DFT results

V_O + F near the interface of a-SiO2 on a-InGaZnO4, d_int = 0.8 Å (in a-InGaZnO4, from interface #1) by DFT-HSE06 (remark: one site in one model; a lower structure may be missing; includes a wider rearrangement of the stack; not checked against measurements) → F binding energy relative to interstitial F 3.8 Å into a-SiO2, positive if bound, E_F at the VBM of a-InGaZnO4 1.46 eV